DFT results

Formula; Symmetry; System; Functional; Remark; Result
zinc blende AlP; F-43m, No. 216; interstitial Pt (Pt(i)); r²SCAN with HSE06 band edges; "a lower state may be missing; spin-orbit coupling matters here, and is left out; less sure for a partly filled d or f shell"; "(+/0) level relative to the valence band maximum 0.63 eV; (+/0) level's depth below the conduction band minimum 1.65 eV"
Au adatom on a freestanding BiOCl monolayer; -; -; r²SCAN+rVV10 + SOC; "a shallow level, mostly set by the cell's size; depends on the cell's size; the same atoms are lower as another defect; one charge is never the lowest in HSE06 (negative U); such values missed their lab check"; "(+/0) level relative to the valence band maximum 2.75 eV; (+/0) level's depth below the conduction band minimum 0.09 eV; ε(+1/0) − E_vac -4.98 eV"
Si2CN4; Aea2, No. 41; interstitial Ti (Ti(i)); r²SCAN with HSE06 band edges; "a lower state may be missing; less sure for a partly filled d or f shell; an unsure finite-size correction; the host's gap may be too narrow"; "(3+/2+) level relative to the valence band maximum 0.61 eV; (3+/2+) level's depth below the conduction band minimum 5.16 eV; (2+/+) level relative to the valence band maximum 2.04 eV; (2+/+) level's depth below the conduction band minimum 3.73 eV"
alpha-Al2O3; R-3c; La on Al's site next to interstitial H, in its lowest form at each charge; HSE; not checked against measurements; "(+/-) level relative to the valence band maximum 5.65 eV; pressure coefficient of the (+1/-1) transition level relative to the valence band maximum 8 meV/GPa; ∂(E_CBM − ε(+1/-1))/∂P 43 meV/GPa"